* TlYBeF6 (space group P21/m): DFT (r2SCAN) energy of formation -3.63 eV/atom